Relaxed structures from a DFT study of interstitial F at the coincidence interface of tetragonal MoSi2(110) with bcc Ta(110)

They can include metastable forms and reference structures, such as a clean host or a free molecule. Learned potentials proposed many of the starting structures, and made any amorphous part.

A periodic cell (FMo36Si72Ta56), relaxed in r2SCAN with the first 32 atoms held:
165
Lattice="-4.5389 7.8367 0 -9.0132 -7.8367 0 0 0 23.0665" pbc="T T T"
Ta -7.262 -4.161 19.727
Ta -6.916 -1.426 19.727
Ta -9.531 -0.243 19.727
Ta -9.186 2.493 19.727
Ta -10.165 -5.786 19.816
Ta -9.807 -2.971 19.803
Ta -4.37 -2.616 19.803
Ta -12.435 -1.868 19.816
Ta -1.448 -0.834 19.837
Ta -4.012 0.199 19.816
Ta -12.077 0.948 19.803
Ta -6.64 1.302 19.803
Ta -3.717 3.084 19.837
Ta -6.282 4.118 19.816
Si -9.293 -4.247 22.044
Si -4.885 -1.34 22.044
Si -11.562 -0.328 22.044
Si -7.155 2.578 22.044
Si -7.066 -5.446 22.104
Si -4.842 -4.059 22.104
Mo -7.089 -2.794 22.148
Si -9.336 -1.528 22.104
Si -7.111 -0.141 22.104
Si -2.608 -0.109 22.122
Mo -9.358 1.125 22.148
Si -2.557 2.359 22.122
Si -4.878 3.809 22.122
Si -4.826 6.277 22.122
Mo -9.31 -6.772 22.207
Mo -11.579 -2.854 22.207
Mo -4.868 1.185 22.207
Mo -7.137 5.104 22.207
Si -8.214 -6.078 1.316
Mo -10.47 -4.771 1.321
Mo -5.965 -4.754 1.289
Si -8.217 -3.465 1.29
Si -10.483 -2.161 1.314
Si -5.982 -2.123 1.293
Mo -12.74 -0.852 1.32
Mo -8.234 -0.835 1.289
Mo -3.731 -0.819 1.32
Si -10.487 0.453 1.29
Si -5.985 0.491 1.313
Si -1.463 0.473 1.325
Si -8.251 1.795 1.292
Si -3.726 1.775 1.327
Mo -6.001 3.1 1.32
Si -8.255 4.409 1.314
Si -3.732 4.391 1.324
Si -5.995 5.693 1.327
Mo -9.354 -6.714 3.576
Si -7.088 -5.399 3.567
Si -9.371 -4.107 3.568
Si -4.862 -4.108 3.569
Mo -11.623 -2.796 3.572
Mo -7.11 -2.794 3.568
Si -9.356 -1.481 3.564
Si -4.849 -1.483 3.571
Si -11.64 -0.188 3.566
Si -7.13 -0.189 3.568
Si -2.614 -0.19 3.573
Mo -9.379 1.124 3.567
Mo -4.867 1.123 3.578
Si -7.119 2.435 3.569
Si -2.595 2.435 3.57
Si -4.884 3.727 3.57
Mo -7.137 5.042 3.577
Si -4.865 6.354 3.568
Si -8.247 -6.067 5.831
Mo -10.5 -4.755 5.82
Mo -5.985 -4.753 5.835
Si -8.231 -3.441 5.833
Si -10.516 -2.149 5.823
Si -6.007 -2.148 5.837
Mo -12.768 -0.84 5.819
Mo -8.253 -0.835 5.832
Mo -3.743 -0.837 5.831
Si -10.501 0.48 5.828
Si -5.993 0.476 5.839
Si -1.472 0.477 5.83
Si -8.276 1.77 5.837
Si -3.758 1.767 5.835
Mo -6.013 3.081 5.828
Si -8.264 4.394 5.837
Si -3.743 4.39 5.816
Si -6.03 5.686 5.829
Mo -9.366 -6.733 8.069
Si -7.115 -5.42 8.11
Si -9.379 -4.126 8.078
Si -4.881 -4.082 8.117
Mo -11.638 -2.814 8.063
Mo -7.132 -2.79 8.115
Si -9.383 -1.497 8.081
Si -4.883 -1.468 8.1
Si -11.653 -0.19 8.071
Si -7.144 -0.168 8.117
Si -2.62 -0.187 8.088
Mo -9.4 1.133 8.11
Mo -4.893 1.135 8.096
Si -7.152 2.449 8.097
Si -2.622 2.425 8.083
Si -4.892 3.725 8.075
Mo -7.167 5.056 8.09
Si -4.9 6.344 8.06
Mo -12.778 -0.881 10.235
Mo -10.488 -4.798 10.257
Mo -6.007 -4.749 10.322
Si -8.285 -3.463 10.341
Si -10.534 -2.247 10.285
Mo -8.298 -0.833 10.303
Mo -3.772 -0.785 10.286
Mo -6.046 3.128 10.269
Si -3.755 4.333 10.326
Si -6.05 5.757 10.339
Si -8.197 -6.201 10.422
Si -6.057 -2.095 10.431
Si -10.543 0.444 10.354
Si -1.448 0.394 10.354
Si -6.05 0.607 10.448
Si -8.314 1.815 10.391
Si -3.769 1.853 10.38
Si -8.325 4.513 10.435
Ta -8.956 -7.731 12.64
Ta -8.589 -4.927 12.648
Ta -10.858 -1.023 12.629
Ta -2.579 1.07 12.645
Ta -2.515 3.778 12.643
Ta -4.856 5.076 12.628
Ta -7.903 -2.111 12.713
Ta -2.832 -1.752 12.684
Ta -5.391 -0.615 12.727
Ta -10.582 1.7 12.73
Ta -5.138 2.178 12.689
Ta -7.676 3.273 12.698
Ta -5.566 -3.416 12.773
Ta -7.964 0.56 12.761
F -9.762 -2.985 12.986
Ta -12.388 -1.929 15.05
Ta -10.122 -5.865 15.053
Ta -7.189 -4.194 15.094
Ta -4.261 -2.523 15.138
Ta -1.394 -0.82 15.093
Ta -9.461 -0.273 15.09
Ta -3.973 0.281 15.101
Ta -12.057 0.857 15.072
Ta -6.564 1.402 15.128
Ta -9.139 2.514 15.109
Ta -3.691 3.083 15.118
Ta -6.24 4.21 15.084
Ta -9.794 -3.072 15.168
Ta -6.832 -1.384 15.152
Ta -8.994 -7.811 17.416
Ta -8.693 -5.007 17.39
Ta -5.757 -3.357 17.414
Ta -8.366 -2.229 17.423
Ta -2.846 -1.681 17.444
Ta -10.947 -1.103 17.384
Ta -5.435 -0.561 17.414
Ta -8.036 0.572 17.407
Ta -2.553 1.127 17.41
Ta -10.653 1.685 17.392
Ta -5.132 2.242 17.443
Ta -7.714 3.356 17.406
Ta -4.824 5.054 17.411
Ta -11.279 -3.899 17.458

A periodic cell (FMo36Si72Ta56), relaxed in r2SCAN with the first 32 atoms held:
165
Lattice="-4.5389 7.8367 0 -9.0132 -7.8367 0 0 0 23.0665" pbc="T T T"
Ta -7.262 -4.161 19.727
Ta -6.916 -1.426 19.727
Ta -9.531 -0.243 19.727
Ta -9.186 2.493 19.727
Ta -10.165 -5.786 19.816
Ta -9.807 -2.971 19.803
Ta -4.37 -2.616 19.803
Ta -12.435 -1.868 19.816
Ta -1.448 -0.834 19.837
Ta -4.012 0.199 19.816
Ta -12.077 0.948 19.803
Ta -6.64 1.302 19.803
Ta -3.717 3.084 19.837
Ta -6.282 4.118 19.816
Si -9.293 -4.247 22.044
Si -4.885 -1.34 22.044
Si -11.562 -0.328 22.044
Si -7.155 2.578 22.044
Si -7.066 -5.446 22.104
Si -4.842 -4.059 22.104
Mo -7.089 -2.794 22.148
Si -9.336 -1.528 22.104
Si -7.111 -0.141 22.104
Si -2.608 -0.109 22.122
Mo -9.358 1.125 22.148
Si -2.557 2.359 22.122
Si -4.878 3.809 22.122
Si -4.826 6.277 22.122
Mo -9.31 -6.772 22.207
Mo -11.579 -2.854 22.207
Mo -4.868 1.185 22.207
Mo -7.137 5.104 22.207
Si -8.204 -6.078 1.315
Mo -10.459 -4.77 1.32
Mo -5.955 -4.752 1.289
Si -8.207 -3.464 1.291
Si -10.473 -2.16 1.314
Si -5.972 -2.123 1.291
Mo -12.729 -0.851 1.32
Mo -8.224 -0.834 1.288
Mo -3.72 -0.817 1.321
Si -10.477 0.454 1.291
Si -5.975 0.491 1.314
Si -1.452 0.474 1.326
Si -8.241 1.796 1.291
Si -3.714 1.776 1.326
Mo -5.989 3.102 1.32
Si -8.245 4.41 1.315
Si -3.721 4.392 1.325
Si -5.984 5.695 1.326
Mo -9.333 -6.712 3.577
Si -7.068 -5.398 3.568
Si -9.35 -4.105 3.568
Si -4.843 -4.107 3.568
Mo -11.603 -2.793 3.575
Mo -7.091 -2.793 3.567
Si -9.338 -1.479 3.566
Si -4.83 -1.482 3.569
Si -11.62 -0.186 3.568
Si -7.112 -0.189 3.566
Si -2.593 -0.188 3.571
Mo -9.359 1.125 3.567
Mo -4.847 1.125 3.575
Si -7.099 2.437 3.568
Si -2.574 2.438 3.571
Si -4.862 3.73 3.571
Mo -7.117 5.044 3.577
Si -4.844 6.357 3.571
Si -8.217 -6.063 5.834
Mo -10.469 -4.752 5.824
Mo -5.956 -4.752 5.836
Si -8.204 -3.44 5.835
Si -10.486 -2.146 5.827
Si -5.979 -2.15 5.835
Mo -12.737 -0.835 5.825
Mo -8.225 -0.834 5.833
Mo -3.714 -0.833 5.825
Si -10.472 0.482 5.835
Si -5.965 0.478 5.828
Si -1.439 0.479 5.831
Si -8.247 1.772 5.835
Si -3.728 1.772 5.828
Mo -5.982 3.084 5.824
Si -8.234 4.396 5.834
Si -3.71 4.397 5.827
Si -5.999 5.69 5.831
Mo -9.324 -6.728 8.078
Si -7.075 -5.42 8.114
Si -9.345 -4.118 8.096
Si -4.839 -4.084 8.114
Mo -11.596 -2.809 8.078
Mo -7.095 -2.794 8.114
Si -9.342 -1.503 8.1
Si -4.844 -1.472 8.083
Si -11.608 -0.196 8.082
Si -7.11 -0.164 8.101
Si -2.58 -0.184 8.075
Mo -9.358 1.126 8.114
Mo -4.856 1.141 8.078
Si -2.584 2.426 8.07
Si -7.107 2.45 8.097
Si -4.855 3.743 8.071
Mo -7.128 5.06 8.079
Si -4.859 6.353 8.075
Mo -10.479 -4.816 10.264
Mo -5.958 -4.752 10.328
Mo -12.722 -0.872 10.254
Mo -8.227 -0.834 10.316
Mo -3.731 -0.796 10.255
Si -3.765 1.816 10.314
Mo -5.974 3.148 10.265
Si -3.674 4.352 10.314
Si -8.175 -6.196 10.425
Si -8.222 -3.481 10.389
Si -10.422 -2.248 10.39
Si -5.981 -2.116 10.365
Si -10.474 0.449 10.363
Si -1.427 0.392 10.355
Si -6.031 0.58 10.392
Si -8.233 1.814 10.39
Si -8.278 4.527 10.426
Si -6.012 5.776 10.355
Ta -11.015 -3.644 12.644
Ta -2.59 1.117 12.623
Ta -5.431 1.976 12.644
Ta -4.844 5.053 12.622
Ta -9.033 -7.758 12.654
Ta -8.625 -4.939 12.688
Ta -2.876 -1.746 12.655
Ta -10.911 -0.96 12.659
Ta -5.534 -0.707 12.66
Ta -7.821 3.271 12.689
Ta -5.782 -3.391 12.756
Ta -8.346 -2.197 12.766
Ta -8.098 0.53 12.766
Ta -10.662 1.723 12.755
F -3.716 3.085 12.996
Ta -10.146 -5.853 15.069
Ta -7.251 -4.188 15.115
Ta -9.82 -3.044 15.135
Ta -4.329 -2.528 15.106
Ta -12.428 -1.927 15.065
Ta -6.915 -1.406 15.111
Ta -1.447 -0.834 15.067
Ta -9.531 -0.262 15.111
Ta -4.018 0.26 15.065
Ta -12.117 0.861 15.105
Ta -6.626 1.376 15.136
Ta -9.196 2.52 15.116
Ta -6.301 4.186 15.07
Ta -3.717 3.084 15.185
Ta -8.71 -5.021 17.402
Ta -5.777 -3.355 17.408
Ta -8.385 -2.231 17.409
Ta -2.874 -1.681 17.421
Ta -10.982 -1.095 17.398
Ta -5.465 -0.574 17.398
Ta -0.02 0.013 17.421
Ta -8.062 0.562 17.409
Ta -2.587 1.13 17.406
Ta -10.67 1.687 17.408
Ta -7.737 3.353 17.402
Ta -4.847 5.038 17.406
Ta -11.289 -3.896 17.459
Ta -5.157 2.228 17.459

A periodic cell (FMo36Si72Ta56), relaxed in r2SCAN with the first 32 atoms held:
165
Lattice="-4.5389 7.8367 0 -9.0132 -7.8367 0 0 0 23.0665" pbc="T T T"
Ta -7.262 -4.161 19.727
Ta -6.916 -1.426 19.727
Ta -9.531 -0.243 19.727
Ta -9.186 2.493 19.727
Ta -10.165 -5.786 19.816
Ta -9.807 -2.971 19.803
Ta -4.37 -2.616 19.803
Ta -12.435 -1.868 19.816
Ta -1.448 -0.834 19.837
Ta -4.012 0.199 19.816
Ta -12.077 0.948 19.803
Ta -6.64 1.302 19.803
Ta -3.717 3.084 19.837
Ta -6.282 4.118 19.816
Si -9.293 -4.247 22.044
Si -4.885 -1.34 22.044
Si -11.562 -0.328 22.044
Si -7.155 2.578 22.044
Si -7.066 -5.446 22.104
Si -4.842 -4.059 22.104
Mo -7.089 -2.794 22.148
Si -9.336 -1.528 22.104
Si -7.111 -0.141 22.104
Si -2.608 -0.109 22.122
Mo -9.358 1.125 22.148
Si -2.557 2.359 22.122
Si -4.878 3.809 22.122
Si -4.826 6.277 22.122
Mo -9.31 -6.772 22.207
Mo -11.579 -2.854 22.207
Mo -4.868 1.185 22.207
Mo -7.137 5.104 22.207
Si -8.208 -6.078 1.314
Mo -10.464 -4.77 1.32
Mo -5.959 -4.752 1.288
Si -8.212 -3.464 1.291
Si -10.478 -2.159 1.315
Si -5.976 -2.122 1.292
Mo -12.733 -0.852 1.32
Mo -8.228 -0.834 1.288
Mo -3.724 -0.817 1.32
Si -10.481 0.454 1.29
Si -5.98 0.491 1.314
Si -1.456 0.474 1.325
Si -8.245 1.796 1.291
Si -3.719 1.776 1.327
Mo -5.994 3.101 1.319
Si -8.249 4.41 1.313
Si -3.726 4.392 1.326
Si -5.988 5.694 1.326
Mo -9.341 -6.713 3.575
Si -7.077 -5.397 3.566
Si -9.359 -4.105 3.568
Si -4.851 -4.107 3.566
Mo -11.612 -2.793 3.575
Mo -7.098 -2.793 3.566
Si -9.345 -1.479 3.567
Si -4.838 -1.481 3.568
Si -11.628 -0.186 3.567
Si -7.12 -0.189 3.567
Si -2.601 -0.188 3.571
Mo -9.368 1.125 3.565
Mo -4.856 1.125 3.575
Si -7.108 2.437 3.567
Si -2.583 2.438 3.57
Si -4.871 3.73 3.57
Mo -7.125 5.044 3.575
Si -4.853 6.356 3.569
Si -8.23 -6.063 5.831
Mo -10.482 -4.751 5.82
Mo -5.969 -4.752 5.833
Si -8.215 -3.437 5.833
Si -10.498 -2.145 5.83
Si -5.991 -2.147 5.835
Mo -12.751 -0.834 5.824
Mo -8.238 -0.833 5.833
Mo -3.725 -0.835 5.825
Si -10.484 0.481 5.831
Si -5.977 0.477 5.834
Si -1.453 0.48 5.829
Si -8.259 1.772 5.832
Si -3.741 1.771 5.829
Mo -5.996 3.085 5.823
Si -8.249 4.396 5.83
Si -3.723 4.397 5.826
Si -6.011 5.689 5.828
Mo -9.348 -6.723 8.075
Si -7.092 -5.419 8.107
Si -9.356 -4.117 8.08
Si -4.856 -4.08 8.11
Mo -11.606 -2.82 8.076
Mo -7.108 -2.789 8.112
Si -9.357 -1.504 8.106
Si -4.86 -1.466 8.09
Si -11.625 -0.197 8.08
Si -7.124 -0.163 8.113
Si -2.598 -0.181 8.078
Mo -9.375 1.129 8.109
Mo -4.871 1.14 8.079
Si -7.129 2.446 8.086
Si -2.605 2.429 8.069
Si -4.868 3.732 8.072
Mo -7.144 5.056 8.08
Si -4.875 6.345 8.065
Mo -12.747 -0.879 10.219
Mo -10.472 -4.809 10.265
Mo -5.981 -4.735 10.319
Mo -8.245 -0.837 10.324
Mo -3.751 -0.77 10.264
Si -10.5 0.47 10.339
Si -3.758 1.848 10.347
Mo -6.018 3.127 10.255
Si -3.712 4.332 10.334
Si -6.052 5.769 10.324
Si -8.18 -6.209 10.43
Si -8.244 -3.484 10.357
Si -10.471 -2.279 10.399
Si -6.011 -2.099 10.384
Si -1.421 0.393 10.359
Si -6.037 0.603 10.427
Si -8.269 1.822 10.383
Si -8.314 4.536 10.43
Ta -11.261 -3.885 12.629
Ta -10.638 -0.888 12.59
Ta -2.549 1.137 12.633
Ta -5.073 4.864 12.558
Ta -9.002 -7.719 12.66
Ta -8.663 -4.943 12.669
Ta -8.285 -2.229 12.743
Ta -2.901 -1.727 12.67
Ta -5.472 -0.664 12.687
Ta -10.628 1.752 12.738
Ta -5.147 2.099 12.667
Ta -7.772 3.277 12.681
Ta -5.742 -3.383 12.766
Ta -7.979 0.55 12.755
F -12.368 -1.92 13.08
Ta -10.141 -5.862 15.054
Ta -7.246 -4.19 15.1
Ta -9.8 -3.061 15.115
Ta -4.321 -2.523 15.117
Ta -6.89 -1.398 15.107
Ta -1.434 -0.84 15.106
Ta -9.481 -0.263 15.107
Ta -3.988 0.28 15.073
Ta -12.078 0.868 15.113
Ta -6.585 1.383 15.112
Ta -9.168 2.528 15.106
Ta -3.705 3.066 15.1
Ta -6.29 4.174 15.076
Ta -12.407 -1.947 15.196
Ta -9.01 -7.828 17.439
Ta -8.7 -5.021 17.39
Ta -11.296 -3.891 17.431
Ta -5.775 -3.353 17.408
Ta -8.382 -2.235 17.409
Ta -2.873 -1.684 17.44
Ta -10.954 -1.09 17.43
Ta -5.452 -0.57 17.401
Ta -8.037 0.567 17.405
Ta -2.565 1.125 17.403
Ta -10.652 1.69 17.405
Ta -5.14 2.225 17.434
Ta -7.732 3.35 17.396
Ta -4.858 5.029 17.443

A periodic cell (FMo36Si72Ta56), relaxed in r2SCAN with the first 32 atoms held:
165
Lattice="-4.5389 7.8367 0 -9.0132 -7.8367 0 0 0 23.0665" pbc="T T T"
Ta -7.262 -4.161 19.727
Ta -6.916 -1.426 19.727
Ta -9.531 -0.243 19.727
Ta -9.186 2.493 19.727
Ta -10.165 -5.786 19.816
Ta -9.807 -2.971 19.803
Ta -4.37 -2.616 19.803
Ta -12.435 -1.868 19.816
Ta -1.448 -0.834 19.837
Ta -4.012 0.199 19.816
Ta -12.077 0.948 19.803
Ta -6.64 1.302 19.803
Ta -3.717 3.084 19.837
Ta -6.282 4.118 19.816
Si -9.293 -4.247 22.044
Si -4.885 -1.34 22.044
Si -11.562 -0.328 22.044
Si -7.155 2.578 22.044
Si -7.066 -5.446 22.104
Si -4.842 -4.059 22.104
Mo -7.089 -2.794 22.148
Si -9.336 -1.528 22.104
Si -7.111 -0.141 22.104
Si -2.608 -0.109 22.122
Mo -9.358 1.125 22.148
Si -2.557 2.359 22.122
Si -4.878 3.809 22.122
Si -4.826 6.277 22.122
Mo -9.31 -6.772 22.207
Mo -11.579 -2.854 22.207
Mo -4.868 1.185 22.207
Mo -7.137 5.104 22.207
Si -8.19 -6.071 1.312
Mo -10.444 -4.761 1.32
Mo -5.941 -4.745 1.288
Si -8.193 -3.457 1.292
Si -10.459 -2.152 1.312
Si -5.957 -2.114 1.288
Mo -12.713 -0.843 1.32
Mo -8.21 -0.827 1.289
Mo -3.705 -0.808 1.32
Si -10.463 0.461 1.292
Si -5.961 0.499 1.315
Si -1.437 0.482 1.327
Si -8.227 1.804 1.289
Si -3.699 1.785 1.324
Mo -5.974 3.11 1.32
Si -8.23 4.418 1.315
Si -3.706 4.401 1.327
Si -5.969 5.703 1.323
Mo -9.306 -6.696 3.577
Si -7.042 -5.384 3.564
Si -9.324 -4.09 3.567
Si -4.814 -4.091 3.562
Mo -11.575 -2.778 3.577
Mo -7.063 -2.779 3.565
Si -9.311 -1.465 3.566
Si -4.801 -1.466 3.567
Si -11.594 -0.173 3.57
Si -7.084 -0.174 3.562
Si -2.564 -0.172 3.568
Mo -9.333 1.14 3.565
Mo -4.818 1.141 3.575
Si -7.07 2.453 3.565
Si -2.546 2.454 3.571
Si -4.833 3.747 3.568
Mo -7.087 5.06 3.575
Si -4.815 6.373 3.574
Si -8.179 -6.043 5.833
Mo -10.429 -4.73 5.829
Mo -5.915 -4.732 5.828
Si -8.164 -3.417 5.829
Si -10.448 -2.124 5.835
Si -5.937 -2.126 5.827
Mo -12.698 -0.812 5.833
Mo -8.186 -0.812 5.828
Mo -3.669 -0.81 5.822
Si -10.435 0.499 5.833
Si -5.922 0.5 5.828
Si -1.398 0.502 5.832
Si -8.206 1.793 5.822
Si -3.685 1.795 5.825
Mo -5.938 3.111 5.818
Si -8.189 4.421 5.827
Si -3.667 4.423 5.832
Si -5.951 5.716 5.83
Mo -9.274 -6.696 8.096
Si -7.019 -5.391 8.095
Si -9.287 -4.088 8.092
Si -4.777 -4.054 8.082
Mo -11.548 -2.769 8.101
Mo -7.039 -2.766 8.096
Si -9.287 -1.48 8.104
Si -4.787 -1.441 8.076
Si -11.553 -0.173 8.107
Si -2.531 -0.151 8.074
Si -7.049 -0.142 8.092
Mo -9.298 1.14 8.096
Mo -4.802 1.171 8.07
Si -7.051 2.475 8.066
Si -2.541 2.468 8.08
Si -4.795 3.77 8.063
Mo -7.065 5.092 8.077
Si -4.802 6.391 8.11
Mo -5.936 3.181 10.234
Mo -10.406 -4.762 10.269
Mo -5.892 -4.742 10.25
Si -5.891 -2.113 10.343
Mo -12.634 -0.821 10.327
Mo -8.137 -0.82 10.312
Mo -3.683 -0.745 10.252
Si -8.15 1.854 10.311
Si -8.155 -6.087 10.377
Si -8.098 -3.479 10.413
Si -10.363 -2.242 10.43
Si -10.327 0.433 10.368
Si -1.396 0.465 10.355
Si -5.96 0.643 10.4
Si -3.704 1.902 10.361
Si -3.659 4.387 10.352
Si -8.235 4.564 10.38
Si -5.969 5.822 10.394
Ta -5.601 -0.693 12.636
Ta -2.633 1.087 12.649
Ta -11.166 1.502 12.606
Ta -7.576 3.356 12.574
Ta -8.867 -4.945 12.713
Ta -5.926 -3.407 12.7
Ta -2.933 -1.748 12.668
Ta -11.05 -1.14 12.737
Ta -0.148 -0.017 12.714
Ta -8.157 0.507 12.679
Ta -5.151 2.091 12.663
Ta -2.367 3.924 12.69
Ta -4.885 4.984 12.657
Ta -8.488 -2.212 12.751
F -9.357 2.399 13.094
Ta -7.339 -4.221 15.102
Ta -9.894 -3.083 15.12
Ta -4.391 -2.559 15.084
Ta -6.981 -1.421 15.064
Ta -1.517 -0.878 15.114
Ta -9.607 -0.318 15.115
Ta -4.089 0.232 15.06
Ta -12.201 0.81 15.121
Ta -6.656 1.356 15.085
Ta -1.221 1.938 15.101
Ta -3.765 3.042 15.111
Ta -6.327 4.155 15.071
Ta -3.483 5.846 15.095
Ta -9.254 2.495 15.201
Ta -8.741 -5.033 17.405
Ta -5.807 -3.381 17.394
Ta -8.418 -2.25 17.402
Ta -2.918 -1.703 17.432
Ta -11.007 -1.123 17.408
Ta -5.508 -0.593 17.379
Ta -0.057 -0.005 17.445
Ta -8.085 0.558 17.395
Ta -2.621 1.105 17.417
Ta -10.707 1.661 17.431
Ta -5.179 2.207 17.431
Ta -7.749 3.339 17.425
Ta -2.311 3.913 17.445
Ta -4.884 5.021 17.411

A periodic cell (FMo36Si72Ta56), relaxed in r2SCAN with the first 32 atoms held:
165
Lattice="-4.5389 7.8367 0 -9.0132 -7.8367 0 0 0 23.0665" pbc="T T T"
Ta -7.262 -4.161 19.727
Ta -6.916 -1.426 19.727
Ta -9.531 -0.243 19.727
Ta -9.186 2.493 19.727
Ta -10.165 -5.786 19.816
Ta -9.807 -2.971 19.803
Ta -4.37 -2.616 19.803
Ta -12.435 -1.868 19.816
Ta -1.448 -0.834 19.837
Ta -4.012 0.199 19.816
Ta -12.077 0.948 19.803
Ta -6.64 1.302 19.803
Ta -3.717 3.084 19.837
Ta -6.282 4.118 19.816
Si -9.293 -4.247 22.044
Si -4.885 -1.34 22.044
Si -11.562 -0.328 22.044
Si -7.155 2.578 22.044
Si -7.066 -5.446 22.104
Si -4.842 -4.059 22.104
Mo -7.089 -2.794 22.148
Si -9.336 -1.528 22.104
Si -7.111 -0.141 22.104
Si -2.608 -0.109 22.122
Mo -9.358 1.125 22.148
Si -2.557 2.359 22.122
Si -4.878 3.809 22.122
Si -4.826 6.277 22.122
Mo -9.31 -6.772 22.207
Mo -11.579 -2.854 22.207
Mo -4.868 1.185 22.207
Mo -7.137 5.104 22.207
Si -8.219 -6.086 1.315
Mo -10.475 -4.779 1.32
Mo -5.969 -4.761 1.288
Si -8.222 -3.473 1.288
Si -10.488 -2.169 1.315
Si -5.986 -2.13 1.292
Mo -12.744 -0.86 1.319
Mo -8.239 -0.842 1.288
Mo -3.736 -0.826 1.32
Si -10.491 0.446 1.288
Si -5.99 0.484 1.312
Si -1.467 0.465 1.323
Si -8.255 1.788 1.292
Si -3.73 1.768 1.327
Mo -6.005 3.093 1.32
Si -8.259 4.402 1.312
Si -3.736 4.383 1.323
Si -5.999 5.686 1.327
Mo -9.363 -6.728 3.574
Si -7.096 -5.413 3.562
Si -9.38 -4.121 3.567
Si -4.87 -4.122 3.566
Mo -11.633 -2.811 3.574
Mo -7.118 -2.808 3.565
Si -9.366 -1.496 3.562
Si -4.856 -1.497 3.568
Si -11.65 -0.203 3.565
Si -7.138 -0.204 3.564
Si -2.622 -0.205 3.572
Mo -9.386 1.109 3.564
Mo -4.875 1.109 3.577
Si -7.125 2.422 3.57
Si -2.604 2.421 3.568
Si -4.892 3.713 3.574
Mo -7.145 5.027 3.577
Si -4.874 6.339 3.568
Si -8.26 -6.088 5.827
Mo -10.514 -4.777 5.821
Mo -5.996 -4.775 5.827
Si -8.245 -3.462 5.827
Si -10.532 -2.172 5.827
Si -6.018 -2.17 5.83
Mo -12.783 -0.862 5.818
Mo -8.266 -0.855 5.827
Mo -3.754 -0.858 5.83
Si -10.515 0.456 5.821
Si -6.003 0.456 5.834
Si -1.484 0.454 5.825
Si -3.771 1.748 5.832
Si -8.286 1.75 5.833
Mo -6.023 3.061 5.834
Si -8.272 4.373 5.835
Si -3.757 4.37 5.829
Si -6.041 5.663 5.833
Mo -9.381 -6.76 8.07
Si -7.134 -5.445 8.091
Si -9.396 -4.146 8.075
Si -4.897 -4.108 8.104
Mo -11.657 -2.844 8.076
Mo -7.145 -2.821 8.095
Si -9.407 -1.534 8.08
Si -4.897 -1.5 8.093
Si -11.671 -0.226 8.066
Si -7.164 -0.197 8.095
Si -2.629 -0.22 8.082
Mo -9.424 1.11 8.095
Mo -4.909 1.107 8.097
Si -7.17 2.421 8.107
Si -2.639 2.399 8.074
Si -4.906 3.693 8.11
Mo -7.174 5.017 8.103
Si -4.914 6.315 8.063
Mo -12.786 -0.932 10.234
Mo -8.295 -0.846 10.247
Mo -10.501 -4.843 10.251
Mo -6.049 -4.767 10.31
Si -8.296 -3.474 10.339
Mo -3.779 -0.828 10.273
Si -10.573 0.397 10.309
Mo -6.088 3.069 10.329
Si -8.224 -6.23 10.399
Si -10.489 -2.315 10.377
Si -6.092 -2.107 10.418
Si -1.465 0.345 10.363
Si -6.029 0.497 10.376
Si -8.399 1.817 10.372
Si -3.773 1.782 10.354
Si -3.739 4.262 10.396
Si -8.359 4.487 10.43
Si -6.049 5.696 10.352
Ta -8.569 -4.891 12.634
Ta -11.134 -1.105 12.572
Ta -7.547 0.752 12.605
Ta -9.021 -7.674 12.662
Ta -11.24 -3.836 12.667
Ta -5.674 -3.372 12.75
Ta -8.233 -2.179 12.694
Ta -2.792 -1.668 12.693
Ta -5.305 -0.635 12.717
Ta -2.528 1.167 12.65
Ta -10.551 1.746 12.674
Ta -5.012 2.271 12.716
Ta -7.653 3.395 12.741
Ta -4.815 5.107 12.658
F -9.353 -0.149 13.093
Ta -10.083 -5.816 15.059
Ta -7.191 -4.164 15.063
Ta -9.781 -3.026 15.084
Ta -4.279 -2.501 15.121
Ta -12.385 -1.902 15.07
Ta -6.835 -1.364 15.103
Ta -1.395 -0.788 15.111
Ta -3.94 0.315 15.103
Ta -12.056 0.895 15.084
Ta -6.512 1.442 15.122
Ta -9.105 2.569 15.115
Ta -3.643 3.131 15.114
Ta -6.216 4.244 15.097
Ta -9.459 -0.243 15.199
Ta -8.997 -7.792 17.431
Ta -8.668 -4.992 17.378
Ta -11.258 -3.882 17.432
Ta -5.758 -3.335 17.402
Ta -8.368 -2.204 17.393
Ta -2.852 -1.662 17.446
Ta -10.966 -1.087 17.424
Ta -5.436 -0.551 17.406
Ta -8.008 0.59 17.431
Ta -2.541 1.146 17.417
Ta -10.63 1.694 17.394
Ta -5.106 2.256 17.446
Ta -7.708 3.374 17.408
Ta -4.817 5.067 17.411
